DFT results

* Pb₆S₂TeSe₃ [No. 38]: HSE06 calculated band gap Eg 0.8 eV
* Ag₂HgI₄ [No. 111]: PBEsol CBM effective mass 0.19 mₑ
* InGa₂P₂As [No. 119], 1.5 GPa: GFN1-xTB (tight binding) (remark: without LO-TO splitting) highest optical phonon frequency at Γ 348 cm-1
* Al5C3N [P63mc], +3% biaxial strain in the (10-10) plane: r2SCAN strain energy Es 23.23 meV per atom, avg. in-plane stress (+ = tension) 10.50 GPa
* WAs2 [C2/m], -1% biaxial strain in the (001) plane: CHGNet 0.3.0 (machine-learned potential) (remark: without LO-TO splitting) highest optical phonon frequency at Γ 233 cm-1
* LuTaN₂ [No. 194]: TPSS near-Fermi-level density of states (DOS, window half-width ≈ 0.2 eV) 0.019 states/eV per atom
* Pb₃CdSnTe₅ [No. 160]: SG4 formation energy from the elements -0.3 eV per atom
* Hf₄S₂Se₅Te [No. 156]: r2SCAN+D3(BJ) near-Fermi-level density of states (DOS, window half-width ≈ 0.4 eV) 0.172 states/eV per atom